Computed values

When BaCuAs (P63/mmc) (r2SCAN structure) is calculated with r²SCAN + Boltzmann transport with a constant mean free path (remark: not checked against measurements; without dispersion, so weakly bound layers or chains may lie too far apart; its Fermi surface is small, so slight doping could change this greatly; it has a gap, or nearly one, in some functional, so may be no metal), the transverse orbital magnetoresistance Δρ/ρ (averaged over three axes, with field times mean free path at 100 T nm) is 2.9 %, the transverse orbital magnetoresistance Δρ/ρ (averaged over three axes, with field times mean free path at 1000 T nm) is 200 %, the longitudinal orbital magnetoresistance Δρ/ρ (averaged over three axes, with field times mean free path at 100 T nm) is 0.091 % and the longitudinal orbital magnetoresistance Δρ/ρ (averaged over three axes, with field times mean free path at 1000 T nm) is 1.7 %.
We ran PBEsol + Boltzmann transport with a constant mean free path on LaRhIn (#189) (after r2SCAN structural relaxation) (remark: not checked against measurements) and found that its transverse orbital magnetoresistance Δρ/ρ (averaged over three axes, with field times mean free path at 100 T nm) is 3.0 %, its transverse orbital magnetoresistance Δρ/ρ (averaged over three axes, with field times mean free path at 1000 T nm) is 64 %, its longitudinal orbital magnetoresistance Δρ/ρ (averaged over three axes, with field times mean free path at 100 T nm) is 1.8 % and its longitudinal orbital magnetoresistance Δρ/ρ (averaged over three axes, with field times mean free path at 1000 T nm) is 31 %.
We ran HSE06 + Boltzmann transport with a constant mean free path on Pd3Bi2Se2 (C2/m) (r2SCAN structure, axes c < b < a) (remark: not checked against measurements) and found that its transverse orbital magnetoresistance Δρ/ρ (averaged over three axes, with field times mean free path at 100 T nm) is 1.5 %, its transverse orbital magnetoresistance Δρ/ρ (averaged over three axes, with field times mean free path at 1000 T nm) is 45 %, its longitudinal orbital magnetoresistance Δρ/ρ (averaged over three axes, with field times mean free path at 100 T nm) is 0.81 % and its longitudinal orbital magnetoresistance Δρ/ρ (averaged over three axes, with field times mean free path at 1000 T nm) is 18 %.
When LaRu₂As₂ (#139) (after r2SCAN structural relaxation) is calculated with PBEsol + Boltzmann transport with a constant mean free path (remark: not checked against measurements), the transverse orbital magnetoresistance Δρ/ρ (averaged over three axes, with field times mean free path at 100 T nm) is 0.49 %, the transverse orbital magnetoresistance Δρ/ρ (averaged over three axes, with field times mean free path at 1000 T nm) is 18 %, the longitudinal orbital magnetoresistance Δρ/ρ (averaged over three axes, with field times mean free path at 100 T nm) is 0.22 % and the longitudinal orbital magnetoresistance Δρ/ρ (averaged over three axes, with field times mean free path at 1000 T nm) is 11 %.
We ran r²SCAN + Boltzmann transport with a constant mean free path on SrCd2 (Imma) (r2SCAN structure, axes a < b < c) (remark: not checked against measurements) and found that its transverse orbital magnetoresistance Δρ/ρ (averaged over three axes, with field times mean free path at 100 T nm) is 3.3 %, its transverse orbital magnetoresistance Δρ/ρ (averaged over three axes, with field times mean free path at 1000 T nm) is 74 %, its longitudinal orbital magnetoresistance Δρ/ρ (averaged over three axes, with field times mean free path at 100 T nm) is 1.8 % and its longitudinal orbital magnetoresistance Δρ/ρ (averaged over three axes, with field times mean free path at 1000 T nm) is 28 %.
We ran r²SCAN + SOC + Boltzmann transport with a constant mean free path on CaPdAl (#57) (at the r2SCAN equilibrium geometry, lattice constants ordered c < a < b) (remark: not checked against measurements) and found that its transverse orbital magnetoresistance Δρ/ρ (averaged over three axes, with field times mean free path at 100 T nm) is 2.8 %, its transverse orbital magnetoresistance Δρ/ρ (averaged over three axes, with field times mean free path at 1000 T nm) is 66 %, its longitudinal orbital magnetoresistance Δρ/ρ (averaged over three axes, with field times mean free path at 100 T nm) is 0.59 % and its longitudinal orbital magnetoresistance Δρ/ρ (averaged over three axes, with field times mean free path at 1000 T nm) is 10 %.
We ran LAK + Boltzmann transport with a constant mean free path on HfCo6Ge6 (P6/mmm) (r2SCAN structure) (remark: not checked against measurements) and found that its transverse orbital magnetoresistance Δρ/ρ (averaged over three axes, with field times mean free path at 100 T nm) is 1.7 %, its transverse orbital magnetoresistance Δρ/ρ (averaged over three axes, with field times mean free path at 1000 T nm) is 45 %, its longitudinal orbital magnetoresistance Δρ/ρ (averaged over three axes, with field times mean free path at 100 T nm) is 0.63 % and its longitudinal orbital magnetoresistance Δρ/ρ (averaged over three axes, with field times mean free path at 1000 T nm) is 15 %.
When CaAg₂Ge₂ (#139) (after r2SCAN structural relaxation) is calculated with LAK + Boltzmann transport with a constant mean free path (remark: not checked against measurements), the transverse orbital magnetoresistance Δρ/ρ (averaged over three axes, with field times mean free path at 100 T nm) is 0.65 %, the transverse orbital magnetoresistance Δρ/ρ (averaged over three axes, with field times mean free path at 1000 T nm) is 22 %, the longitudinal orbital magnetoresistance Δρ/ρ (averaged over three axes, with field times mean free path at 100 T nm) is 0.29 % and the longitudinal orbital magnetoresistance Δρ/ρ (averaged over three axes, with field times mean free path at 1000 T nm) is 12 %.
When CaNiGe₂ (#63) (at the r2SCAN equilibrium geometry, lattice constants ordered c < a < b) is calculated with PBEsol + Boltzmann transport with a constant mean free path (remark: not checked against measurements), the transverse orbital magnetoresistance Δρ/ρ (averaged over three axes, with field times mean free path at 100 T nm) is 2.2 %, the transverse orbital magnetoresistance Δρ/ρ (averaged over three axes, with field times mean free path at 1000 T nm) is 49 %, the longitudinal orbital magnetoresistance Δρ/ρ (averaged over three axes, with field times mean free path at 100 T nm) is 1.1 % and the longitudinal orbital magnetoresistance Δρ/ρ (averaged over three axes, with field times mean free path at 1000 T nm) is 17 %.
When TiOsGe (Ima2) (r2SCAN structure, axes c < a < b) is calculated with LAK + Boltzmann transport with a constant mean free path (remark: not checked against measurements), the transverse orbital magnetoresistance Δρ/ρ (averaged over three axes, with field times mean free path at 100 T nm) is 1.8 %, the transverse orbital magnetoresistance Δρ/ρ (averaged over three axes, with field times mean free path at 1000 T nm) is 59 %, the longitudinal orbital magnetoresistance Δρ/ρ (averaged over three axes, with field times mean free path at 100 T nm) is 0.44 % and the longitudinal orbital magnetoresistance Δρ/ρ (averaged over three axes, with field times mean free path at 1000 T nm) is 9.7 %.
When La₄Al₅Br₂ (#65) (at the r2SCAN equilibrium geometry, lattice constants ordered c < a < b) is calculated with PBEsol + Boltzmann transport with a constant mean free path (remark: not checked against measurements), the transverse orbital magnetoresistance Δρ/ρ (averaged over three axes, with field times mean free path at 100 T nm) is 4.3 %, the transverse orbital magnetoresistance Δρ/ρ (averaged over three axes, with field times mean free path at 1000 T nm) is 91 %, the longitudinal orbital magnetoresistance Δρ/ρ (averaged over three axes, with field times mean free path at 100 T nm) is 2.0 % and the longitudinal orbital magnetoresistance Δρ/ρ (averaged over three axes, with field times mean free path at 1000 T nm) is 29 %.
We ran r²SCAN + Boltzmann transport with a constant mean free path on YPdSn (Pnma) (r2SCAN structure, axes b < a < c) (remark: not checked against measurements) and found that its transverse orbital magnetoresistance Δρ/ρ (averaged over three axes, with field times mean free path at 100 T nm) is 2.4 %, its transverse orbital magnetoresistance Δρ/ρ (averaged over three axes, with field times mean free path at 1000 T nm) is 48 %, its longitudinal orbital magnetoresistance Δρ/ρ (averaged over three axes, with field times mean free path at 100 T nm) is 1.4 % and its longitudinal orbital magnetoresistance Δρ/ρ (averaged over three axes, with field times mean free path at 1000 T nm) is 25 %.
We ran r²SCAN + SOC + Boltzmann transport with a constant mean free path on RhHg₂ (#123) (after r2SCAN structural relaxation) (remark: not checked against measurements) and found that its transverse orbital magnetoresistance Δρ/ρ (averaged over three axes, with field times mean free path at 100 T nm) is 0.74 %, its transverse orbital magnetoresistance Δρ/ρ (averaged over three axes, with field times mean free path at 1000 T nm) is 21 %, its longitudinal orbital magnetoresistance Δρ/ρ (averaged over three axes, with field times mean free path at 100 T nm) is 0.20 % and its longitudinal orbital magnetoresistance Δρ/ρ (averaged over three axes, with field times mean free path at 1000 T nm) is 6.9 %.
We ran r²SCAN + SOC + Boltzmann transport with a constant mean free path on IrSn4 (I41/acd) (r2SCAN structure) (remark: not checked against measurements) and found that its transverse orbital magnetoresistance Δρ/ρ (averaged over three axes, with field times mean free path at 100 T nm) is 4.3 %, its transverse orbital magnetoresistance Δρ/ρ (averaged over three axes, with field times mean free path at 1000 T nm) is 90 %, its longitudinal orbital magnetoresistance Δρ/ρ (averaged over three axes, with field times mean free path at 100 T nm) is 1.8 % and its longitudinal orbital magnetoresistance Δρ/ρ (averaged over three axes, with field times mean free path at 1000 T nm) is 29 %.
We ran r²SCAN + Boltzmann transport with a constant mean free path on Hf₂Ag (#139) (after r2SCAN structural relaxation) (remark: not checked against measurements) and found that its transverse orbital magnetoresistance Δρ/ρ (averaged over three axes, with field times mean free path at 100 T nm) is 0.48 %, its transverse orbital magnetoresistance Δρ/ρ (averaged over three axes, with field times mean free path at 1000 T nm) is 22 %, its longitudinal orbital magnetoresistance Δρ/ρ (averaged over three axes, with field times mean free path at 100 T nm) is 0.46 % and its longitudinal orbital magnetoresistance Δρ/ρ (averaged over three axes, with field times mean free path at 1000 T nm) is 16 %.
We ran PBEsol + Boltzmann transport with a constant mean free path on La₂Ni₂Zn (#71) (structure optimized with r2SCAN, axes chosen so that c > b > a) (remark: not checked against measurements) and found that its transverse orbital magnetoresistance Δρ/ρ (averaged over three axes, with field times mean free path at 100 T nm) is 2.5 %, its transverse orbital magnetoresistance Δρ/ρ (averaged over three axes, with field times mean free path at 1000 T nm) is 60 %, its longitudinal orbital magnetoresistance Δρ/ρ (averaged over three axes, with field times mean free path at 100 T nm) is 0.98 % and its longitudinal orbital magnetoresistance Δρ/ρ (averaged over three axes, with field times mean free path at 1000 T nm) is 24 %.